Relaxed structures from a DFT study of the reaction RuO4* → RuO3* + O* on Ru/Si-terminated CsCl-type RuSi(110) precovered with 12.3 O per nm²

They can include metastable forms and reference structures, such as a clean host or a free molecule. Learned potentials proposed many of the starting structures, and made any amorphous part.

A slab (O12Ru32Si32), relaxed in rev-vdW-DF2 with the first 32 atoms held:
76
Lattice="10.1525 0 0 -3.3842 9.5719 0 0 0 22.5" pbc="T T F"
Ru 0.846 1.196 6
Si 3.384 1.196 6
Ru 5.922 1.196 6
Si 8.46 1.196 6
Si 0 3.59 6
Ru 2.538 3.59 6
Si 5.076 3.59 6
Ru 7.614 3.59 6
Ru -0.846 5.982 6
Si 1.692 5.982 6
Ru 4.23 5.982 6
Si 6.768 5.982 6
Si -1.692 8.375 6
Ru 0.846 8.375 6
Si 3.384 8.375 6
Ru 5.922 8.375 6
Si 0 0 8.072
Ru 2.538 0 8.072
Si 5.076 0 8.072
Ru 7.614 0 8.072
Ru -0.846 2.393 8.072
Si 1.692 2.393 8.072
Ru 4.23 2.393 8.072
Si 6.768 2.393 8.072
Si -1.692 4.786 8.072
Ru 0.846 4.786 8.072
Si 3.384 4.786 8.072
Ru 5.922 4.786 8.072
Ru -2.538 7.179 8.072
Si 0 7.179 8.072
Ru 2.538 7.179 8.072
Si 5.076 7.179 8.072
Ru 0.833 1.2 10.049
Ru 2.53 3.609 10.034
Ru 7.584 3.554 10.032
Ru -0.859 6.001 10.021
Ru 4.256 6.005 10.036
Ru 0.884 8.372 10.044
Ru 5.903 8.393 10.014
Si 3.373 1.185 10.146
Ru 5.941 1.197 10.058
Si -0.001 3.589 10.134
Si 5.036 3.657 10.134
Si 1.742 5.968 10.091
Si -1.656 8.428 10.105
Si 8.501 1.159 10.168
Si 3.435 8.385 10.176
Si 6.803 5.994 10.275
Ru 0.751 4.872 12.033
Ru 2.556 0.018 12.117
Si 6.656 2.345 12.092
Ru 4.244 2.352 12.067
Ru 9.096 2.548 12.104
Ru 6.07 4.661 12.144
Ru 2.603 7.128 12.081
Ru -2.483 7.43 12.06
Ru 4.067 9.559 12.276
Si -0.018 7.219 12.767
O 2.44 5.378 13.037
O 0.617 3.148 13.113
O 4.385 7.585 13.125
Si 3.756 4.401 13.15
O 4.199 0.687 13.28
Si 1.873 2.081 13.268
O 8.905 0.975 13.441
Si 8.038 5.491 13.374
Si 2.05 9.197 13.372
O -0.489 5.811 13.74
Si 5.774 6.73 13.68
O 1.226 7.795 13.867
O 3.073 3.056 13.975
O 6.625 8.22 13.985
O 4.822 5.286 14.058
O 1.304 0.879 14.28
Si 9.928 0.22 14.515
O 7.086 5.942 14.638
